1. FeRhPd (P4/nmm, No. 129): SCAN+rVV10 net magnetization 1.20 μB per atom
2. CaLa2HfO6 (R-3): HSE06 average volume per atom 14.7 Å³/atom
3. Ru4NiCu3Al8 (Amm2, No. 38), +1% biaxial strain in the (010) plane: PBEsol electronic density of states near the Fermi level (within about 0.4 eV) 0.355 states/eV per atom, strain-induced change in total energy 2.248 meV/atom, mean in-plane stress (negative in compression) 2.845 GPa
4. Fe4IrRhSi2 (P-4m2, No. 115): TM net magnetization 1.23 μB per atom
5. CdPd5AlGa (I4mm, No. 107): r2SCAN formation energy -0.63 eV/atom
6. NbCo4Ti5 (P4/mmm, No. 123), at 6 GPa: r2SCAN ΔV/V -3.550 %
7. A15 V3Sn (Pm-3n), -1.5% biaxial strain in the (111) plane: HSE12s electronic density of states near the Fermi level (within about 0.2 eV) 0.839 states/eV per atom, strain-induced change in total energy 0.846 meV/atom, mean in-plane stress (negative in compression) -1.051 GPa
8. Cr3Hf2Ta3C8 (P2/m, No. 10): HISS electronic density of states near the Fermi level (within about 0.4 eV) 0.140 states/eV per atom, electron spin polarization in an energy window around EF 29.12 %, maximum spin magnetic moment on a single atom 2.553 Bohr magnetons
9. Au2CuIn2 (C2/m, No. 12): PET-OMat-S (machine-learned potential) (remark: doubtful: it relaxed to a cell whose proportions differ from the given one's by over 8%; without LO-TO splitting) highest optical phonon frequency at Γ 183 1/cm
10. Ru2IrO6 (P-3m1, No. 164): MACE-MPA-0 (machine-learned potential) Voigt–Reuss–Hill shear modulus 119.0 GPa, Young's modulus E in the Hill approximation 316.9 GPa, elastic modulus C11 460.7 GPa, elastic modulus C12 218.9 GPa, elastic modulus C13 260.3 GPa, elastic modulus C33 433.1 GPa
11. Rb3NiH6 (Fm-3m, No. 225): MACE-MPA-0 (machine-learned potential) average volume per atom 16.7 Å³/atom
12. Pb5TaSb3O15 (P3m1, No. 156): r2SCAN mass density 9.342 g/cm^3, average nearest-neighbor distance 2.065 Å, cell parameter a 5.691 Å, c lattice constant 11.55 Å, Pb-site bond distance averaged over the first neighbor shell 2.605 Å
13. cobalt diselenide (CoSe2) (C2/m, No. 12): r²SCAN+rVV10 electronic density of states near the Fermi level (within about 0.2 eV) 0.294 states/eV per atom
14. Ti2Mo2CN (Imm2, No. 44), -3% biaxial strain in the (100) plane: r2SCAN distance from titanium to the furthest atom in its first coordination sphere 2.152 Å, (100) out-of-plane strain 2.959 %
15. Ag4SeF2 (I4/mmm, No. 139): SevenNet-l3i5 (machine-learned potential) formation energy -0.52 eV/atom
16. Pb4Ge3Sn (Cmm2, No. 35): AM05 calculated band gap 0.00 eV
17. Ba3HfZr2Sb6 (C2/m, No. 12): r2SCAN electronic density of states near the Fermi level (within about 0.4 eV) 0.224 states/eV per atom, Voigt–Reuss–Hill shear modulus 29.13 GPa, Young's modulus E in the Hill approximation 73.82 GPa, νH 0.267, longitudinal wave velocity of the polycrystalline aggregate 3.789 km/s, transverse wave speed cT in a polycrystalline solid 2.135 km/s
18. C4H6N2Te2Ge (Pmmn, No. 59), at 4 GPa: r²SCAN+D3(BJ) distance from germanium to the furthest atom in its first coordination sphere 1.915 Å, ΔV/V -22.46 %
19. Zn2SnTe3 (P-3m1, No. 164): PBEsol (remark: without LO-TO splitting) highest optical phonon frequency at Γ 147 1/cm
20. ScAuIn (P-62m): r2SCAN electronic density of states near the Fermi level (within about 0.2 eV) 0.261 states/eV per atom
21. PbSiGe2 (Pmm2, No. 25), +1.5% biaxial strain in the (001) plane: PBEsol electronic density of states near the Fermi level (within about 0.2 eV) 0.130 states/eV per atom, strain-induced change in total energy 3.235 meV/atom, mean in-plane stress (negative in compression) 1.270 GPa
22. C10H4Br2N4S4 (P21/c), at 4 GPa: r²SCAN+D3(BJ) calculated band gap 1.33 eV
23. Sc2MnCdC (P4/mmm, No. 123): PET-OMat-S (machine-learned potential) (remark: not the ground state) formation energy -0.39 eV/atom
24. MgCdTe2 (P-4m2, No. 115): PBEsol Voigt–Reuss–Hill shear modulus 12.85 GPa, Young's modulus E in the Hill approximation 34.75 GPa, elastic modulus C11 60.59 GPa, elastic modulus C12 23.81 GPa, elastic modulus C13 33.77 GPa